Simulation summary

Task: estimate the sX-LDA result for Be$_3$Hg$_2$ZnS$_6$ (space group #156) (-2.4% biaxial strain parallel to (0001)).
Answer: computed lowest direct band-gap energy E$_{dir}$ 0.608 eV, strain-induced change in total energy 10.04 meV/atom and average in-plane stress (tensile positive) -3.575 GPa

Q: What does r2SCAN meta-GGA give for antifluorite Ca$_2$Si?
A: The computed lowest direct band-gap energy E$_{dir}$ is 0.786 eV.
When Ca2Si (Pnma) is measured, the band gap is 0.9 eV (298 K, from conductivity slope or optical absorption edge, not stated which).

Task: estimate the DFT (PBEsol) result for SnHgS$_2$ (space group #166) (remark: without LO-TO splitting).
Answer: highest-frequency Γ mode without LO–TO splitting 336 cm^-1

Task: estimate the SevenNet-0 (machine-learned potential) result for Hg$_2$Be$_4$S$_3$Se$_3$ (space group #156).
Answer: incompressibility 60 GPa

Q: What does HISS give for RuSn2 (space group I4/mcm) (+2% biaxial strain in the (110) plane, other dimensions held)?
A: The computed band gap is 0.00 eV.

Task: estimate the HSE06+D3 result for CBrN (space group Pmmn) (at 4 GPa).
Answer: volume 18.0 Å3/atom

Task: estimate the HSE06 hybrid DFT result for Sc$_3$GaAlN$_5$ (space group #107).
Answer: formation enthalpy -1.43 eV per atom

Q: What does DFT (PBEsol) give for Sc$_3$RuGaAl$_2$Ge$_2$ (space group #38) (remark: without LO-TO splitting)?
A: The highest-frequency Γ mode without LO–TO splitting is 375 cm^-1.